DFT results

crystal, space group, system, method, remark, midgap formation energy [eV]
Ba2CaPd3O6, "Fmmm, #69", "K_Ba center, Wyckoff site 8h, x = 0, y = 0.23, z = 0, growth conditions giving the lowest defect formation energy", r²SCAN with HSE06 band edges, further charges may be stable, -0.32
Ba3NF3, "P2_1/m, #11", "Eu_Ba center, Wyckoff 2e, x = 0.08, y = 0.25, z = 0.37, equilibrated with the competing phases the compound would decompose into", r²SCAN with HSE06 band edges, -, 0.62
barium orthovanadate, "R-3m, #166", "Cl_O center, Wyckoff position 6c at (0, 0, 0.33), growth conditions giving the defect its lowest formation energy", r²SCAN with HSE06 band edges, further charges may be stable, 1.20
BaNdGaO4, "P2_12_12_1, #19", "vanadium substituting for Ga, at the defect's most favorable μ limit", r²SCAN with HSE06 band edges, -, -0.01
Ba3SrZn2W2O12, R3m, "Ho on Sr's site, in the growth that favours it most", r²SCAN with HSE06 band edges, further charges may be stable, 0.66
Bi3SbTe6, "R-3m, #166", "Se_Te center, 3a position (0, 0, 0), optimal growth conditions for forming this defect", r²SCAN+rVV10 with HSE06 band edges, -, 0.11
Ba2InO3F, "P4/nmm, #129", "O_F center, at the defect's most favorable μ limit", r²SCAN with HSE06 band edges, -, -0.58
Ba2LaTaO6, C2/m, "W on Ta's site, in the growth that favours it most", r²SCAN with HSE06 band edges, further charges may be stable, -0.84
Sr2Bi2O7, "Imma, #74", "Bi_i center, Δμ from equilibrium with the host's decomposition products", r²SCAN with HSE06 band edges, -, 0.99
BaTi5O11, P21/c, "Nb on Ti's site, site 4e at 0.48 0.51 0.73, in the growth that favours it most", r²SCAN with HSE06 band edges, further charges may be stable, -1.43
Sr3GeO, "Pnma, #62", "N_O center, at the defect's most favorable μ limit", r²SCAN+rVV10 with HSE06 band edges, "Its formation energy is below zero at every Fermi level, so either the crystal takes up this defect in bulk, or a competing phase that would limit it isn't listed", -0.56
CdInSbTe, "R3m, #160", "Mn_In center, at the defect's most favorable μ limit", r²SCAN+rVV10 with HSE06 band edges, -, 0.80
zinc silicate-II, -, "Co_Zn center, at the defect's most favorable μ limit", r²SCAN with HSE06 band edges, -, 0.24
ScAlCO, P63mc, "Si on Al's site, in the growth that favours it most", r²SCAN with HSE06 band edges, further charges may be stable, 0.10
Ba4Ti3O10, Fmm2, "Fe on Ti's site, site 8c at 0 0.14 0.49, in the growth that favours it most", r²SCAN with HSE06 band edges, -, 0.20
Zn4Se3S, "P-43m, #215", "Mn_Zn center, at the defect's most favorable μ limit", r²SCAN with HSE06 band edges, -, 0.18
1T-hafnium disulfide, "P-3m1, #164", "O_S center, at the defect's most favorable μ limit", r²SCAN+rVV10 with HSE06 band edges, -, 0.73
Sn5(BF4)F9, "P2_1/c, #14", "F_i center, at the defect's most favorable μ limit", r²SCAN+rVV10 with HSE06 band edges, -, 0.45
NaTa3O8, "Ibam, #72", "Mn_Ta center, 8j position, fractional coordinates 0.24, 0.26, 0, at the defect's most favourable allowed chemical potentials", r²SCAN with HSE06 band edges, -, 1.54
MgCuAs, "P4/nmm, #129", "Mg_i center, at the defect's most favorable μ limit", r²SCAN with HSE06 band edges, further charges may be stable, 2.84
SrCa3Hf4O12, Pm, "Al on Hf's site, site 2c at 0.99 0.25 0.46, in the growth that favours it most", r²SCAN with HSE06 band edges, -, 0.05
V2O5, Cc, "Mn on V's site, site 4a at 0 0.13 0, in the growth that favours it most", r²SCAN with HSE06 band edges, -, 1.59
MgZrN2, "R-3m, #166", "O_N center, at the defect's most favorable μ limit", r²SCAN with HSE06 band edges, further charges may be stable, -0.19
gallium vanadate, "C2/m, #12", "Si_V center, at the defect's most favorable μ limit", r²SCAN with HSE06 band edges, -, 2.32